{"compound": "RbKAu2C4", "space_group": "P-4m2, No. 115", "method": "TASK", "remark": "doubtful", "direction-averaged hole mass mh (harmonic mean) [m₀]": 0.690}